Formula	Case	Theory	Remark	Result
the aqueous cleavage of the Ge-Si bond of GeHF2-SiH3 (a cluster model of SiGe) by water	3 further explicit waters, in pure water, associative path	ωB97M-V/SMD//B3LYP-D4	this method missed its lab check; the change with temperature is unreliable; ωB97M-V's barriers for Ge and SiGe are far above those from measured etch rates	Gibbs free energy barrier at 80 °C (largest rise from the reactants or any preceding minimum) 174.0 kJ/mol; decadic logarithm of the Eyring–Polanyi rate per bond in s⁻¹ at 80 °C in neat water -12.9; Gibbs free energy barrier at 160 °C (largest rise from the reactants or any preceding minimum) 186.1 kJ/mol; decadic logarithm of the Eyring–Polanyi rate per bond in s⁻¹ at 160 °C in neat water -9.5
H3PO4 attack on cluster-modeled low-k organosilicate (Si(OSiH3)2(CH3)-OSiH3) in water with Si-O bond rupture	associative attack at 1 molar etchant, with 3 more water molecules included explicitly	ωB97M-V/SMD//B3LYP-D4	this method missed its lab check; the change with temperature is unreliable	Gibbs free energy barrier at 80 °C (largest rise from the reactants or any preceding minimum) 100.6 kJ/mol; log10 of the Eyring rate constant per bond (s⁻¹) at 80 °C and 1 M etchant -2.0; Gibbs free energy barrier at 160 °C (largest rise from the reactants or any preceding minimum) 118.9 kJ/mol; log10 of the Eyring rate constant per bond (s⁻¹) at 160 °C and 1 M etchant -1.4